First-principles data

compound & space group & functional & result \\
\hline
Ca2Pt2In3Sn intermetallic & Cm, #8 & DFT (r2SCAN) & shear elastic modulus 38.2 GPa; modulus of elasticity 98.4 GPa; Poisson ratio (ν) 0.29; crystal density 8.56 g/cm3; bulk modulus of elasticity 76.4 GPa; elastic anisotropy index Aᵁ 0.63 \\
Rb2TlF3 & C2/m & DFT (r2SCAN) & computed energy band gap 4.4 eV \\